Computed values

rhombohedral MgCdTe2(11-20) slab in No. 160, outermost layer MgCdTe2, subsurface MgCdTe2, from the bulk band edges; r2SCAN+rVV10; electron affinity χ: 3.89 eV
orthorhombic CrCoP in No. 62, point defect Va_Cr[0], Cr-rich; DFT-r2SCAN; unrelaxed formation energy E_f: 0.86 eV; net magnetic moment change Δμ: -3.2 μ_B